Calculated properties

Ag2Te (silver telluride) (I4/mmm, no. 139)
functional: MACE-MPA-0 (machine-learned potential)
formation energy: -0.05 eV per atom
measured: Ag2Te (P21/c): formation enthalpy -37.2 kJ/mol (298 K)

NaBiTe2 (sodium bismuth telluride) (R3m, no. 160)
functional: PET-OMat-S (machine-learned potential)
remark: doubtful: it relaxed to a cell whose proportions differ from the given one's by over 8%
volume: 43.8 Å³ per atom

InGaAl2AsSb3 (Pm, no. 6), uniaxially strained by +1% along [010]
functional: r²SCAN
volume: 29.0 Å³ per atom

intermetallic Fe2PtPd3Ni2 (Pmm2, no. 25), (001) in-plane biaxial strain of +1.6%, no out-of-plane cell relaxation
functional: PBEsol
mean distance to the nearest neighbour: 2.605 Å
shortest distance from Pd to its first shell of neighbours: 2.557 Å
longest distance from Pd to its first shell of neighbours: 2.763 Å

Na6SiWO8 (P2, no. 3), (100) biaxial strain, ε = -1%
functional: r2SCAN0
calculated band gap: 5.57 eV

NaTiO2 (R3m)
functional: PBEsol
calculated band gap: 0.00 eV

half-Heusler TiCoSb, uniaxially strained by -2.4% along [110]
functional: r²SCAN
volume: 16.5 Å³ per atom

ScAlN2 (scandium aluminum nitride) (P4/mmm, no. 123)
functional: PBEsol
hole mass (harmonic mean over directions): 0.271 m_e